{"compound": "ordered WSe0.5Te1.5", "space_group": "P3m1", "system": "biaxial ε_∥ = -2.4%, (0001) plane", "method": "PBE+D3(BJ)", "out-of-plane strain normal to (0001) [%]": 1.046}
{"compound": "ordered Hf0.4Ti0.6N", "space_group": "R-3m", "system": "biaxial ε_∥ = -1%, (0001) plane", "method": "GGA-PBE", "out-of-plane strain normal to (0001) [%]": 0.744}
{"compound": "Lu4Ti3O12", "space_group": "R-3", "system": "biaxial ε_∥ = -2%, (0001) plane", "method": "r²SCAN", "out-of-plane strain normal to (0001) [%]": 2.437}
{"compound": "Hf3Al3C5", "space_group": "P63/mmc", "system": "+1% biaxial strain in the (0001) plane", "method": "GGA-PBEsol", "out-of-plane strain normal to (0001) [%]": -0.508}
{"compound": "ordered Sc0.5In0.5N", "space_group": "R-3m", "system": "biaxial ε_∥ = -0.75%, (0001) plane", "method": "GGA-PBEsol", "out-of-plane strain normal to (0001) [%]": 0.427}
{"compound": "Sc2Ge2Te5", "space_group": "P-3m1", "system": "biaxial ε_∥ = -1%, (0001) plane", "method": "rVV10", "out-of-plane strain normal to (0001) [%]": 0.745}
{"compound": "ordered EuGa0.5Al1.5", "space_group": "R-3m", "system": "biaxial ε_∥ = -1.5%, (0001) plane", "method": "GGA-PBEsol", "out-of-plane strain normal to (0001) [%]": 0.806}
{"compound": "ScZnAlO4", "space_group": "R3m", "system": "biaxial ε_∥ = -3%, (0001) plane", "method": "GGA-PBEsol", "out-of-plane strain normal to (0001) [%]": 2.538}
{"compound": "MgZnSSe", "space_group": "P3m1", "system": "biaxial ε_∥ = +2%, (0001) plane", "method": "GGA-PBE", "out-of-plane strain normal to (0001) [%]": -1.361}
{"compound": "Zn4Ta2O9", "space_group": "P-3c1", "system": "biaxial ε_∥ = -1.5%, (0001) plane", "method": "r²SCAN", "out-of-plane strain normal to (0001) [%]": 1.258}
{"compound": "CuIn2GeO6", "space_group": "P-6m2", "system": "biaxial ε_∥ = +2.4%, (0001) plane", "method": "r²SCAN", "out-of-plane strain normal to (0001) [%]": -2.772}
{"compound": "Li2Ag4ZnPb", "space_group": "R-3m", "system": "biaxial ε_∥ = -2.4%, (0001) plane", "method": "GGA-PBE", "remark": "doubtful", "out-of-plane strain normal to (0001) [%]": 2.241}
{"compound": "ordered ZnS0.5Se0.5", "space_group": "P3m1", "system": "biaxial ε_∥ = -1.2%, (0001) plane", "method": "GGA-PBEsol", "out-of-plane strain normal to (0001) [%]": 0.772}
{"compound": "Cd2Hg2SeTe3", "space_group": "R3m", "system": "+1.5% biaxial strain in the (0001) plane", "method": "r²SCAN", "out-of-plane strain normal to (0001) [%]": -1.263}
{"compound": "EuPbS2", "space_group": "R-3m", "system": "biaxial ε_∥ = -4.5%, (0001) plane", "method": "GGA-PBE", "out-of-plane strain normal to (0001) [%]": 4.242}
{"compound": "GeBi2I2", "space_group": "R-3m", "system": "biaxial ε_∥ = -2.4%, (0001) plane", "method": "PBE+D3(BJ)", "out-of-plane strain normal to (0001) [%]": 1.911}
{"compound": "CrFeCo4Ge2", "space_group": "R-3m", "system": "biaxial ε_∥ = +1%, (0001) plane", "method": "GGA-PBEsol", "out-of-plane strain normal to (0001) [%]": -0.582}
{"compound": "anti-CdI2-type Ta2C", "system": "biaxial ε_∥ = +1%, (0001) plane", "method": "GGA-PBEsol", "out-of-plane strain normal to (0001) [%]": -0.557}
{"compound": "W2Mo2SSe7", "space_group": "P3m1", "system": "biaxial ε_∥ = -1%, (0001) plane", "method": "PBE+D3(BJ)", "out-of-plane strain normal to (0001) [%]": 0.398}
{"compound": "2H-ZnSe", "system": "biaxial ε_∥ = +3%, (0001) plane", "method": "GGA-PBEsol", "out-of-plane strain normal to (0001) [%]": -1.777}
{"compound": "InGa3Se3S", "space_group": "P3m1", "system": "+1.6% biaxial strain in the (0001) plane", "method": "PBE+D3(BJ)", "out-of-plane strain normal to (0001) [%]": -1.157}
{"compound": "TaNb5C6", "space_group": "P-6", "system": "biaxial ε_∥ = +1%, (0001) plane", "method": "r²SCAN", "out-of-plane strain normal to (0001) [%]": -0.867}
{"compound": "TlInS3", "space_group": "R3m", "system": "biaxial ε_∥ = +2%, (0001) plane", "method": "PBE+D3(BJ)", "out-of-plane strain normal to (0001) [%]": -2.304}
{"compound": "8H-ZnS", "space_group": "P63mc", "system": "-1.6% biaxial strain in the (0001) plane", "method": "r²SCAN", "out-of-plane strain normal to (0001) [%]": 0.972}